HSE06-D3(BJ)//r2SCAN+rVV10 run on clean (11-20) surface of AlN, neutral Mg atom on Al's site, 1.07 nm² surface cell (remark: r2SCAN+rVV10 missed its lab check; its electronic state is in doubt) finished: segregation energy from the fifth atomic layer to the top atomic layer (negative if favourable) = -1.52 eV, segregation energy from the fifth atomic layer to the second atomic layer (negative if favourable) = -0.61 eV, segregation energy from the fifth atomic layer to the fourth atomic layer (negative if favourable) = -0.32 eV
HSE06-D3(BJ)//r2SCAN+rVV10 run on clean InP(111)A-2×2, neutral Si atom on In's site, 1.80 nm² cell (remark: r2SCAN+rVV10 missed its lab check; may include the trapping of the dopant's carrier) finished: segregation energy from the fifth atomic layer to the top atomic layer (negative if favourable) = -0.51 eV, segregation energy from the fifth atomic layer to the third atomic layer (negative if favourable) = -0.36 eV